Calculated properties

Bi8K2Se13 (space group C2/m)
functional: r2SCAN+rVV10
Se 4p-band center vs. VBM (occupied states): -1.92 eV

AgLaSTe (space group R-3m)
functional: r2SCAN+rVV10
Te 5s-band center vs. VBM (occupied states): -10.83 eV
electron occupation of the 5p subshell per tellurium atom: 4.8
Te 5p-band center vs. VBM (occupied states): -2.29 eV
electron occupation of the 3p subshell per sulfur atom: 4.7
S 3p-band center vs. VBM (occupied states): -2.53 eV

Gd4Po3S4 (space group C2/m)
functional: r2SCAN+rVV10
S 3p-band center vs. VBM (occupied states): -2.62 eV

PaSe2I2 (space group C2/m)
functional: r2SCAN+rVV10
I 5p-band center vs. VBM (occupied states): -3.29 eV

Br8MnPb2Sr (space group P2/m)
functional: r2SCAN+U+rVV10
Br 4p-band center vs. VBM (occupied states): -1.78 eV

CdPuRbS3 (space group P2_1/m)
functional: r2SCAN+rVV10
Pu 5f-band center vs. VBM (occupied states): -0.84 eV
electron occupation of the 3p subshell per sulfur atom: 4.8
S 3p-band center vs. VBM (occupied states): -3.04 eV

Cl8Hg2PdTl2 (space group C2/m)
functional: r2SCAN+rVV10
Pd 4d-band center vs. VBM (occupied states): -1.55 eV
electron occupation of the 3p subshell per chlorine atom: 5.4
Cl 3p-band center vs. VBM (occupied states): -2.61 eV

CsCuNd2Se4 (space group Cmcm)
functional: r2SCAN+rVV10
Se 4p-band center vs. VBM (occupied states): -2.56 eV

Li2Cu2PaTe4 (space group C2/m)
functional: r2SCAN+rVV10
Te 5s-band center vs. VBM (occupied states): -11.70 eV
electron occupation of the 5p subshell per tellurium atom: 4.6
Te 5p-band center vs. VBM (occupied states): -3.28 eV

BGGS (space group C2/c)
functional: r2SCAN+rVV10
Ge 4s-band center vs. VBM (occupied states): -9.95 eV
electron occupation of the 4p subshell per germanium atom: 2.2
electron occupation of the 3p subshell per sulfur atom: 4.7
S 3p-band center vs. VBM (occupied states): -2.13 eV

C19H16BrP (space group P2_1)
functional: r2SCAN+rVV10
Br 4p-band center vs. VBM (occupied states): -3.03 eV

RbSe3Tl (space group Cmc2_1)
functional: r2SCAN+rVV10
Se 4p-band center vs. VBM (occupied states): -2.52 eV

AgLiTe4Y2 (space group P2/m)
functional: r2SCAN+rVV10
Te 5p-band center vs. VBM (occupied states): -2.25 eV

PbRb2Sb2Sr (space group Ibam)
functional: r2SCAN+rVV10
Sb 5s-band center vs. VBM (occupied states): -8.62 eV
electron occupation of the 5p subshell per antimony atom: 4.3
Sb 5p-band center vs. VBM (occupied states): -1.78 eV

AuS2Sb (space group R-3m)
functional: r2SCAN+rVV10
S 3p-band center vs. VBM (occupied states): -3.65 eV

Ag3Cl8Sb (space group C222)
functional: r2SCAN+rVV10
Cl 3p-band center vs. VBM (occupied states): -3.23 eV